a-InGaZnO₄ at a low density of 5.24 g/cm³, nearest metal to an H on metal at an O vacancy holding two H (charge +2); DFT (r2SCAN) (remark: such values missed their lab check; a learned potential made the glass; some sites include a lasting rearrangement of the glass); ⁷¹Ga nuclear quadrupole coupling constant C_Q (mean absolute value, 6 sites with Ga in that position) 14.1 MHz; minimum absolute ⁷¹Ga quadrupolar coupling constant C_Q among 6 sites where that atom is Ga 9.6 MHz; max abs(C_Q) of ⁷¹Ga for 6 sites with Ga as that atom 21.3 MHz; 1σ spread of the ⁷¹Ga NQCC (C_Q, absolute value) across 6 Ga-occupied sites 5.2 MHz